First-principles data

We ran r2SCAN on HSE06 geometries on W replacing Hf in orthorhombic HfO2 [#29] (charge +1, spin 1/2, about C1 symmetry, nucleus: Hf with 7 O at 2.03 to 2.26 Å, 3.47 Å from the atom with the most spin) (remark: hardly checked against measurements for such a metal; the electron may be partly the host's own; the isotropic part lacks core polarization) and found that its Hf-177 isotropic HFCC is 13.2 MHz and its axial part (A∥ − A_iso)/2 of the ¹⁷⁷Hf hyperfine tensor is 0.30 MHz.